Tl4TiS4 (P21/c) | r2SCAN | r2SCAN electronic dielectric constant: 7.26
SrInGe4N7 (P63mc, hexagonal) | r2SCAN | r2SCAN electronic dielectric constant: 5.44
RbZnAlF6 (Pnma) | r2SCAN | r2SCAN electronic dielectric constant: 2.09
delafossite AgScO2 (R-3m) | r2SCAN | r2SCAN electronic dielectric constant: 5.38
AlSbSiO6 (P42nm, tetragonal) | r2SCAN | r2SCAN electronic dielectric constant: 3.57
arsenolite (As4O6) | r2SCAN | r2SCAN electronic dielectric constant: 3.22
Mg10Sb2Te7 (Imm2, orthorhombic) | r2SCAN | r2SCAN electronic dielectric constant: 5.62
Zn3Se2S (Imm2, orthorhombic) | r2SCAN | r2SCAN electronic dielectric constant: 6.07
Li5Ag4AuSc6In4O20 (C2/m, monoclinic) | r2SCAN | r2SCAN electronic dielectric constant: 4.67
Rb2MgZn2Si2H10 (C2/c, monoclinic) | r2SCAN | r2SCAN electronic dielectric constant: 3.69
LuCuSe2 (C2/m, monoclinic) | r2SCAN | r2SCAN electronic dielectric constant: 8.25
ε-Bi2O3 | r2SCAN | r2SCAN electronic dielectric constant: 5.13
Cu3TaSe2S2 (F-43m) | r2SCAN | r2SCAN electronic dielectric constant: 6.22
Si2Te3I2 (P-4) | r2SCAN | r2SCAN electronic dielectric constant: 5.09
Li10Lu10O19 (Imm2, orthorhombic) | r2SCAN | r2SCAN electronic dielectric constant: 4.19
BaTa2O6 (Cmcm, orthorhombic) | r2SCAN | r2SCAN electronic dielectric constant: 4.70
Li2In2W3TeO16 (P2) | r2SCAN | r2SCAN electronic dielectric constant: 4.22
CdBeTe2 (Pna21, orthorhombic) | r2SCAN | r2SCAN electronic dielectric constant: 7.27
sphalerite-type CdSe | r2SCAN | r2SCAN electronic dielectric constant: 6.56; vs measured: CdSe (phase not stated): electronic permittivity = 6.2 (optical frequency)
Na2Ti3O7 (P21/m, monoclinic) | r2SCAN | r2SCAN electronic dielectric constant: 4.18
TiGe2O6 (Pbcn, orthorhombic) | r2SCAN | r2SCAN electronic dielectric constant: 5.02
Rb5Li4CuMg2Zn3TeS9 (P1, triclinic) | r2SCAN | r2SCAN electronic dielectric constant: 4.14
BaPbHf2O6 (R3) | r2SCAN | r2SCAN electronic dielectric constant: 4.90
Si6C6H7 (Cc, monoclinic) | r2SCAN | r2SCAN electronic dielectric constant: 3.96